First-principles data

Task: estimate the PET-OMat-S (machine-learned potential) result for LuSc3B8 (P6/mmm).
Answer: shear modulus (Hill average) 186.6 GPa, Young's modulus (Hill average) 412.2 GPa, elastic constant C11 451.4 GPa, elastic constant C12 27.00 GPa, elastic constant C13 65.52 GPa and elastic constant C33 350.0 GPa

Q: What does DFT (r2SCAN) give for Al1 B2 Hf4 Te1 (P$\bar{6}$m2)?
A: The density is 10.10 g/cm³, the mean distance to the nearest neighbour is 2.525 Å, the lattice constant a is 3.497 Å, the lattice constant c is 13.82 Å and the mean distance from the B site to its 6 nearest neighbours is 2.378 Å.

Q: What does PET-MAD-S 1.6+D3(BJ) (machine-learned potential) give for Ag2 Cd1 S4 Zr1 (I$\bar{4}$2m)?
A: The lowest optical phonon at the zone centre (negative if imaginary) is 35.09 cm⁻¹.

Task: estimate the DFT (PBEsol) result for iron diboride (FeB$_{2}$) (P6/mmm) (on the lattice of MoB2).
Answer: mean distance to the nearest neighbour 1.960 Å and mean distance from the Fe site to its 12 nearest neighbours 2.395 Å

Q: What does r2SCAN+SOC give for Sb3 Se2 (R$\bar{3}$m) (-1.2% biaxial strain in the (0001) plane)?
A: The density of states within about 0.2 eV of the Fermi level is 0.582 states/eV per atom, the energy relative to the unstrained cell is 1.649 meV/atom and the mean in-plane stress, positive in tension is -0.751 GPa.

Q: What does PET-OMat-S (machine-learned potential) give for Cu4 Ni2 Sb3 Sn3 (R32) (+3% biaxial strain in the (11-20) plane) (remark: without LO-TO splitting)?
A: The highest zone-center phonon frequency is 202 cm⁻¹.

Q: What does GAM give for Mo2 Ni1 Ru3 (P$\bar{6}$m2) (+6.75% shear strain between [11-20] and [1-100])?
A: The density of states within about 0.2 eV of the Fermi level is 1.240 states/eV per atom, the spin polarisation near the Fermi level is -19.33 % and the largest spin moment on one atom is 0.573 μB.

Task: estimate the r2SCAN+D3(BJ) result for Ga3 Ge3 S2 Sb3 Se1 (P31m) (remark: doubtful).
Answer: hole mass (harmonic mean over directions) 0.309 m_e